r²SCAN+rVV10//rev-vdW-DF2 run on reaction Ti(N(CH3)2)2(Cp)* → Ti(N(CH3)2)(Cp)* + N(CH3)2* on Al-terminated Al3Ti(110) (remark: this method puts whole depositions too far uphill; may include the slab's own magnetism) finished: reaction energy at infinite separation of the adsorbed species = -0.41 eV
r2SCAN run on am-InGaZnO4, O atom (bonded to 2 In and 1 Ga; 2.77 Å from the defect) at an O vacancy holding one H (charge +1; as H on metal; the missing O was bonded to 3 In; nearest metals In at 2.0 Å, In at 2.1 Å, In at 2.3 Å, Zn at 3.1 Å and In at 3.1 Å) (remark: not checked against measurements; a learned potential made the glass; without the cell's charged background, about 0.2 eV higher per unit of positive charge; with the core hole its sign may differ) finished: initial-state chemical shift of the O 1s binding energy from its mean in the defect-free film = -0.22 eV, change in the atom's initial-state O 1s binding energy on introducing the defect = -0.03 eV
ωB97M-V/C-PCM//B3LYP-D4 run on the aqueous oxidation of the Si-P bond of SiH2(OH)-PH2 (a cluster model of phosphorus-doped silicon) by peracetic acid, 3 further explicit waters, etchant at 1 mol/L, multistep oxidation (remark: this method missed its lab check; in ωB97M-V/SMD it lies below a neighboring minimum, so is no barrier from that side) finished: Gibbs energy of the fifth transition state relative to the separated reactants (Si-P breaks and 2 H transfers, 25 °C) = -296.6 kJ/mol
transition-state theory on RPBE//r²SCAN+rVV10 run on (110) surface of silicon with every outermost atom terminated by a single hydrogen atom, etch step (*Si)(*SiH)2Si(OH) + H2O(g) → (*SiH)2Si(OH)2 + *SiH (H2O breaking the Si-Si back bond), supercell cross-section 1.25 nm² (remark: r2SCAN+rVV10 missed its lab check on barriers) finished: log10 of the forward rate per vacant site (s⁻¹) from the gas at a reactant partial pressure of 1 Torr and 25 °C = -23.2, log10 of the forward rate per vacant site (s⁻¹) from the gas at a reactant partial pressure of 1 Torr and 250 °C = -12.1, log10 of the forward rate per vacant site (s⁻¹) from the gas at a reactant partial pressure of 1 Torr and 600 °C = -6.1
optB88-vdW//r²SCAN+rVV10 run on amorphous Si3N4, surface groups: 4.3 NH2/nm² + 4.3 NH/nm², reaction [C2H3O2]* + HfCp(OMe)3 → OMe* + [C2H3O2]Hf(C5H5)(OMe)2 (HfCp(OMe)3 = (cyclopentadienyl)trimethoxohafnium) at a full inhibitor layer of acetic acid (bound by AcOH + NH2* → C2H3O2* + NH3; 4.3 per nm²), simulation cell cross-section 1.16 nm² (remark: not checked against measurements; its edge-sharing tetrahedra may be unusually reactive; one patch of a glass that a learned potential made; the by-product is still bonded; the slab has a lower form) finished: E_rxn (isolated reactants to intermediate, byproduct retained) = 0.08 eV
transition-state theory on rev-vdW-DF2//r²SCAN+rVV10 run on Cu2O(100) with 5.6 bridging OH per nm² (a model of copper's native oxide), (cyclopentadienyl)trimethoxohafnium adsorbed, 1.43 nm² cell (remark: not checked against measurements) finished: log10 of the rate coefficient for molecular desorption in s⁻¹ at 150 °C = 11.7
ωB97X-D3(BJ) run on gaseous CaH2⁺, doublet, rearranged, cation of: calcium dihydride finished: harm. freq. (mode 1/3, ascending) = 281 1/cm, harm. freq. (mode 2/3, ascending) = 448 1/cm, harm. freq. (mode 3/3, ascending) = 4334 1/cm
r2SCAN run on monoclinic hafnium oxide in P2_1/c, S atom occupying an O lattice site next to a F interstitial, q = +1, 3-fold coordinated O site, host O–Hf bond lengths 2.04–2.14 Å finished: Bader partial charge q on one oxygen atom lying 3.8 Å from the defect center = -1.28 e, Bader partial charge q on one hafnium atom lying 4.0 Å from the defect center = 2.67 e, Bader partial charge q on one hafnium atom lying 4.2 Å from the defect center = 2.66 e